{"compound": "4H-silicon carbide", "system": "Si antisite on the C site paired with an interstitial F atom, quasi-cubic C site, spin moment 0 μB in charge state +3 and 1 μB in charge state +2", "method": "r2SCAN + one-dimensional multiphonon theory with HSE06 coupling", "remark": "one charge is never the lowest (negative U); the carrier changes its orbital on the way; the repulsion is overstated; such values missed their lab check badly, and real capture can be far faster", "hole capture cross section by direct multiphonon emission at 300 K for the defect in charge state +2 [cm²]": 1.2e-22}
{"compound": "α-Al2O3", "space_group": "R-3c", "system": "Ge on Al's site next to a vacancy of O, net spin 1 μB at charge +2 and 0 μB at charge +1", "method": "r2SCAN + one-dimensional multiphonon theory with HSE06 coupling", "remark": "one charge is never the lowest (negative U); depends on where the coupling is taken; such values missed their lab check badly, and real capture can be far faster", "hole capture cross section by direct multiphonon emission at 300 K for the defect in charge state +1 [cm²]": 1.2e-18}
{"compound": "wurtzite gallium nitride", "space_group": "P6₃mc", "system": "P-on-N substitution paired with a N vacancy, μ_tot(q = +3) = 0 μB, μ_tot(q = +2) = 1 μB", "method": "r2SCAN + one-dimensional multiphonon theory with HSE06 coupling", "remark": "one charge is never the lowest (negative U); one charge would lose its carrier to a band; other routes probably dominate; such values missed their lab check badly, and real capture can be far faster", "direct non-radiative multiphonon capture cross-section for electrons at 300 K, defect initially in charge state +3 [cm²]": 2e-20}
{"compound": "monoclinic hafnia", "space_group": "P2₁/c", "system": "C-on-O substitution paired with an O vacancy, at O sites with 4 Hf neighbors (average 2.20 Å) and 4 Hf neighbors (average 2.20 Å), spin moment 1 μB in the -1 charge state and 0 μB in the -2 charge state, with the -1 charge state in a metastable structure", "method": "DD-r2SCAN + one-dimensional multiphonon theory with HSE06 coupling", "remark": "such values missed their lab check badly, and real capture can be far faster", "direct non-radiative multiphonon capture cross-section for electrons at 300 K, defect initially in charge state -1 [cm²]": 1.8e-18}
{"compound": "diamond cubic silicon", "system": "substitutional Bi dopant paired with an interstitial C atom, μ_tot(q = 0) = 1 μB, μ_tot(q = -1) = 0 μB", "method": "HSE06 + one-dimensional multiphonon theory", "remark": "other routes probably dominate; such values missed their lab check badly, and real capture can be far faster", "direct non-radiative multiphonon capture cross-section for electrons at 300 K, defect initially in charge state 0 [cm²]": 1e-16, "direct non-radiative multiphonon capture cross-section for electrons at 150 K, defect initially in charge state 0 [cm²]": 2.7e-17, "direct non-radiative multiphonon capture cross-section for electrons at 450 K, defect initially in charge state 0 [cm²]": 2.6e-16, "electron capture coefficient Cn at 300 K by direct multiphonon capture, initial charge state 0 [cm³/s]": 2.1e-09, "activation energy of the electron capture cross-section near 300 K, charge state 0 [eV]": 0.06}